Calculated properties

According to G0W0 from r²SCAN + r²SCAN relaxation energies, gold at an interstitial site in 3C-SiC (remark: a lower state may be missing; spin-orbit coupling matters here, and is left out; less sure for a partly filled d or f shell; the guest may have taken a host atom's site; not converged with the cell's size; not checked against measurements) has a transition level above valence band (+2/+1) of 0.71 eV.
At the DFT-HSE06 level, interstitial Si near the interface of HfO2/SiO2 on Si(001) (1.3 Å into the amorphous HfO2 from interface 2, the first interface of SiO2 with HfO2, bonded to 1 Hf + 3 O at charge +2, bonded to 3 O + 1 Si at charge 0) (remark: one site in one model; its depth differs with its charge) shows a net spin moment (charge state +2) of 0.00 μB, a length of the Si atom's shortest bond, to O (charge state +2) of 1.618 Å and an intrinsic atomic orbital (IAO) charge of the Si atom (charge state +2) of 1.09 e.